Simulation summary

CdF2 (111), reaction Cd(acac)* + F* → Cd vacancy + CdF(acac)(g) at a top Cd atom (originally bonded to 7 F), 1.50 nm² supercell; HSE06-D3(BJ)//r²SCAN+rVV10 (remark: not checked against measurements); desorption energy of the etch product 3.92 eV
amorphous In-Ga-Zn oxide (In:Ga:Zn = 3:2:1), O atom (bonded to 2 In and 2 Ga; 2.59 Å from the defect) at an O vacancy (charge 0; the missing O was bonded to 1 In and 2 Ga; nearest metals In at 1.7 Å, Ga at 1.8 Å, Ga at 2.6 Å, Ga at 3.1 Å and In at 3.8 Å); LAK on r²SCAN geometries (remark: such values missed their lab check; a learned potential made the glass); quadrupole coupling C_Q of ¹⁷O -3.18 MHz
antipolar Pbca phase of Hf0.5Zr0.5O2 with 6.25% Sn substitution on the cation sublattice, on a (001) polar-phase template at +2% epitaxial strain, in its own energetically favored orientation, one Hf15Zr15Sn2O64 quasirandom configuration; DFT (r2SCAN) (remark: not checked against measurements); energy relative to the polar Pca21 film -5.7 meV per formula unit
niobium adatom on platinum (100); r²SCAN+rVV10 (remark: this method missed its lab check on barriers; the adatom is metastable, as it's lower once it enters or rearranges the surface); hopping diffusion barrier in the easiest direction 1.901 eV; barrier for exchange with a surface atom 0.280 eV
am-SiO2 with a surface OH concentration of 4.1 per nm², surface O atom (bonded to H and Si, and to Mo of the adsorbate; donating an H bond to O; 0.1 Å below the adsorbate-free surface's top heavy atom) beside intact adsorbed MoCl5, surface concentration Γ = 0.69 nm⁻²; r²SCAN on r²SCAN+rVV10 geometries (remark: one small patch, and a learned potential made the glass; the surface is metastable, as it has a lower form); Bader charge of O (ground state) -1.49 e; Bader charge of O (with the core hole, counting its charge) -0.90 e
HfZrO4 in Pc, La on Zr's site next to Ta on Hf's site, polar orthorhombic phase, Hf and Zr in alternate (001) planes, charge +1, spin 1/2, about C1 symmetry, nucleus: Hf with 7 O at 2.02 to 2.28 Å, 4.02 Å from the atom with the most spin; DD-PBE0 on HSE06 geometries (remark: a lower, rearranged state exists); net spin on the atom (in its Voronoi cell) 0.008 electrons
CH3CHI adsorbed on Ir(111) precovered with 7.8 Cl per nm², 1.03 nm² cell; rev-vdW-DF2 (remark: the search may have missed a lower arrangement of the layer); net Bader charge on the adsorbate 0.20 e; work function change on adsorption -0.61 eV; highest harmonic wavenumber of the adsorbate 3041 cm-1
metallic silver (Ag), Cr–vacancy pair moving on the Ag sublattice, path: the lowest for long-range travel; RPBE; migration barrier 0.66 eV
amorphous In-Zn-O with In:Zn = 5:1, O atom (bonded to 4 In; 3.53 Å from the defect) at interstitial H (charge -1; as H on metal; nearest metals In at 1.9 Å, In at 2.0 Å, In at 2.9 Å, In at 3.1 Å and In at 3.3 Å); LAK on r²SCAN geometries (remark: such values missed their lab check; a learned potential made the glass; usually not the lowest form at this charge; includes a lasting rearrangement of the glass); quadrupole coupling C_Q of ¹⁷O -2.30 MHz
diamond cubic Si in Fd-3m, interstitial N next to interstitial O, net spin 1 μB at charge 0 and 0 μB at charge -1; DD-r²SCAN (remark: one charge is never the lowest (negative U)); transition level above valence band (0/-1) 1.03 eV; transition level below conduction band (0/-1) 0.12 eV
H_i near the SiO2/GaN(1-100) interface, 4.6 Å from interface 1 in a-SiO2, bonded to 1 O for q = +1 and to 1 Si for q = -1; TASK (remark: one site in one model; its depth differs with its charge; the same calculation in HSE06 missed its lab check); transition level above valence band of GaN (+1/-1) 2.99 eV
AlH3(N(CH3)3) adsorbed on Al-terminated γ-TiAl(110) precovered with 3.7 N(CH3)2 per nm², supercell area of 1.37 nm²; rev-vdW-DF2 (remark: the layer rearranges into a higher form than its reference, and a lower one may exist; an adsorbed state may be short-lived); net Bader charge on the adsorbate -1.29 e; work function change on adsorption -0.56 eV; highest harmonic wavenumber of the adsorbate 3070 cm-1
Mg-Ge co-doped wurtzite AlN with 12.5% Mg and 12.5% Ge on the cation sites, stress-free, single Al36Mg6Ge6N48 special quasirandom structure, lowest-barrier path found without constraints for polarization reversal in 48 formula units; HSE06 on r²SCAN+rVV10 geometries; calculated band gap (at the transition state) 3.7 eV
bare Cu2O(111), surface Cu atom (bonded to O; 1.1 Å below the adsorbate-free surface's top heavy atom; one of 4 alike) beside reacted SiHMe3 (split into C3H9Si (on O) and OH (with O from the slab, with no bond to the surface)), coverage 0.81 per nm²; PBEsol ΔSCF on r²SCAN+rVV10 geometries (remark: its lab check passed, but had no case like this; another termination may be more stable; the surface is metastable, as it has a lower form; includes a rearrangement of the slab; its calibration, in a metal, may not carry over; other products may be lower; less sure for a transition metal in a compound); core-level Cu 2p3/2 binding energy (from the vacuum level of the adsorbate-free surface, calibrated to one measured line) 937.58 eV
reaction Ni(CH2CHCH2)Cp(g) + 3/2 (CH3)3CNH2(g) → Ni(s) + 25/6 CH3CHCH2(g) + 3/2 HCN(g); r²SCAN+rVV10//rev-vdW-DF2 (remark: this method missed its lab check, putting depositions too far uphill); electronic reaction energy 3.28 eV; reaction free energy with each gas at 1 bar (200 °C) 0.19 eV; reaction free energy with each gas at 1 bar (300 °C) -0.39 eV; reaction free energy with each gas at 1 bar (400 °C) -0.96 eV
cassiterite (tin(IV) oxide), vacancy–Ga complex (VO–GaSn), charge +2, spin 1/2, about Cs symmetry, nucleus: Sn with 6 O at 2.04 to 2.08 Å, 4.7 Å from the atom with the most spin; hybrid DFT (HSE06) (remark: the isotropic part lacks core polarization); isotropic ¹¹⁹Sn hyperfine coupling a 10.6 MHz; axial ¹¹⁹Sn hyperfine coupling b (A∥ = a + 2b) 0.32 MHz
gas-phase reaction Pt(C5Me5)Me3 → Pt(C5Me5)Me2 + Me; a collision-limit estimate on ωB97M-V//PBE0-D3(BJ) (remark: not checked against measurements); log10 of an upper bound on the high-pressure rate constant in s⁻¹ (300 °C) -0.5; log10 of an upper bound on the high-pressure rate constant in s⁻¹ (400 °C) 2.4
loss of one Cl atom from adsorbed MoCl5 to the Mo(321) surface, leaving MoCl4* and Cl*, at a boron precoverage of 16.2 atoms per nm², supercell area of 1.11 nm²; RPBE//rev-vdW-DF2 (remark: the search may have missed a lower arrangement of the layer; the clean surface was searched harder than the layer; the clean surface's value is doubtful); energy of the transition state less that on the clean surface, both relative to the gas 2.88 eV
amorphous In-Ga oxide (In:Ga = 1:2), O atom (bonded to 1 In and 2 Ga; 2.85 Å from the defect) at interstitial H (charge +1; as a hydroxyl; nearest metals Ga at 2.5 Å, Ga at 2.6 Å, Ga at 2.8 Å, Ga at 2.9 Å and In at 3.1 Å); LAK on r²SCAN geometries (remark: such values missed their lab check; a learned potential made the glass; includes a lasting rearrangement of the glass); quadrupole coupling C_Q of ¹⁷O 3.23 MHz
amorphous In-Ga-Zn oxide (In:Ga:Zn = 1:4:1), O atom (bonded to 3 Ga; 3.15 Å from the defect) at interstitial H (charge -1; as a hydroxyl; nearest metals Ga at 2.4 Å, Zn at 2.5 Å, Ga at 2.8 Å, In at 2.8 Å and Zn at 3.0 Å); DFT (r2SCAN) (remark: not checked against measurements; a learned potential made the glass; metals trap two of the electrons, and in HSE06 such forms are almost never as stable as charge +1; without the cell's charged background, about 0.2 eV higher per unit of positive charge; with the core hole its sign may differ); initial-state O 1s binding-energy shift (relative to its element's mean in the defect-free film) 0.24 eV; initial-state O 1s binding-energy shift (relative to the same atom without the defect) 0.11 eV
Ta(110) slab, initially bare, with O surface coverage of 26.1 atoms per square nanometre, 0.92 nm² supercell; RPBE//r²SCAN+rVV10 (remark: a rebuilt layer, which a real surface needn't reach; r2SCAN+rVV10 missed its lab check on level shifts); work function 4.80 eV; change in work function from the unmodified surface 0.17 eV
a-As2Se3, one NO molecule, most favorable site in one cell, center to nearest glass atom 2.7 Å before insertion, shortest contact after insertion 2.91 Å for N–Se, no thermal motion; r²SCAN+rVV10 (remark: a learned potential made the glass; the search can miss sites where the gas takes an electron or reacts); harmonic wavenumber of the guest with the glass held still (highest mode) 1840 cm-1; harmonic wavenumber of the guest with the glass held still (2nd highest mode) 210 cm-1; harmonic wavenumber of the guest with the glass held still (3rd highest mode) 110 cm-1; harmonic wavenumber of the guest with the glass held still (4th highest mode) 90 cm-1; harmonic wavenumber of the guest with the glass held still (5th highest mode) 90 cm-1; harmonic wavenumber of the guest with the glass held still (6th highest mode) 60 cm-1
clean (-111) face of HfO2 in the monoclinic phase, N atom (in C2H6N; bonded to 2 C, and to Hf of the surface) of the adsorbed product of the step SiH(NMe2)3 → SiH(NMe2)2* + NMe2*, surface concentration Γ = 0.76 nm⁻²; PBEsol ΔSCF on r²SCAN+rVV10 geometries (remark: its lab check passed, but had no case like this; the product may have lower forms); core-level N 1s binding energy (from the vacuum level of the adsorbate-free surface, calibrated to one measured line) 402.39 eV
the reaction SiH3CH3* → SiH2CH3* + H* on Co/Si-terminated CoSi(100) precovered with 1.9 (EtCp) per nm², 1.56 nm² cell; optB88-vdW//rev-vdW-DF2 (remark: the same calculation in rev-vdW-DF2 missed its lab check on clean surfaces' barriers; the clean surface's cell may differ in width); energy of the transition state less that on the clean surface, both relative to the gas -0.07 eV